DFT results

* Cu2Pd3Co (P4/mmm), (100) facet, top layer a half layer of Pd, then CoCu2: r2SCAN meta-GGA vacuum work function 4.51 eV
* full-Heusler SnHfNi2 (Fm-3m), (111) facet, top layer Ni, then Sn: r2SCAN meta-GGA vacuum work function 4.07 eV